- Hf$_2$WTiC$_4$ (#160): PET-OMat-S (machine-learned potential) lowest zone-centre optic mode frequency (negative when imaginary) 77.98 cm⁻¹
- YPd$_2$Sb (#194): SevenNet-0 (machine-learned potential) lowest zone-centre optic mode frequency (negative when imaginary) 50.52 cm⁻¹
- La3Pt2In3 (P-62m): PET-OMat-S (machine-learned potential) lowest zone-centre optic mode frequency (negative when imaginary) 49.47 cm⁻¹
- ZrTaSi (P4/nmm): PET-MAD-S 1.6 (machine-learned potential) lowest zone-centre optic mode frequency (negative when imaginary) 126.5 cm⁻¹
- Hf$_3$NbC$_2$Si$_2$ (#156): PBEsol lowest zone-centre optic mode frequency (negative when imaginary) 72.40 cm⁻¹
- Ti$_6$In$_2$O (#225): PBEsol lowest zone-centre optic mode frequency (negative when imaginary) 108.6 cm⁻¹
- PdNb$_2$S$_2$Se$_4$ (#12): rVV10 lowest zone-centre optic mode frequency (negative when imaginary) 67.32 cm⁻¹
- FeRh$_3$Al$_2$ (#123): MACE-MPA-0 (machine-learned potential) lowest zone-centre optic mode frequency (negative when imaginary) 103.4 cm⁻¹
- CaZnSbH (#166): MACE-MPA-0 (machine-learned potential) lowest zone-centre optic mode frequency (negative when imaginary) 64.67 cm⁻¹
- TiTaPtAl$_3$ (#38): PET-OMAD-S (machine-learned potential) lowest zone-centre optic mode frequency (negative when imaginary) 85.28 cm⁻¹
- RuIrCo$_4$ (#38): PBEsol lowest zone-centre optic mode frequency (negative when imaginary) 110.5 cm⁻¹
- Ni$_2$SeS$_3$ (#164): rVV10 lowest zone-centre optic mode frequency (negative when imaginary) 125.6 cm⁻¹
- Au$_3$Sn$_4$ (#12): PBEsol lowest zone-centre optic mode frequency (negative when imaginary) 29.84 cm⁻¹
- AuSbS2 (P-1): PBEsol lowest zone-centre optic mode frequency (negative when imaginary) 27.10 cm⁻¹
- HfNb$_3$C$_2$N$_2$ (#8): PET-MAD-S 1.6 (machine-learned potential) lowest zone-centre optic mode frequency (negative when imaginary) 150.3 cm⁻¹
- FeCoZn (I4mm): PBEsol lowest zone-centre optic mode frequency (negative when imaginary) 214.0 cm⁻¹
- ThSe$_2$Cl$_2$ (#12): rVV10 lowest zone-centre optic mode frequency (negative when imaginary) 36.90 cm⁻¹
- CoNiCu$_6$ (#156): PBEsol lowest zone-centre optic mode frequency (negative when imaginary) 45.71 cm⁻¹
- Zr2TaGe6 (C222): PET-MAD-S 1.6 (machine-learned potential) lowest zone-centre optic mode frequency (negative when imaginary) 94.93 cm⁻¹
- Ca$_3$Ag$_2$ (#127): PBEsol lowest zone-centre optic mode frequency (negative when imaginary) 66.39 cm⁻¹
- CdHg$_4$SSe$_4$ (#44): Stillinger-Weber (force field) lowest zone-centre optic mode frequency (negative when imaginary) 38.08 cm⁻¹
- Ta$_5$Mo (#65): PBEsol lowest zone-centre optic mode frequency (negative when imaginary) 93.26 cm⁻¹
- MnNiS$_4$ (#12): rVV10 lowest zone-centre optic mode frequency (negative when imaginary) 117.1 cm⁻¹
- Ta2ReS5Se (Cm): rVV10 lowest zone-centre optic mode frequency (negative when imaginary) 111.7 cm⁻¹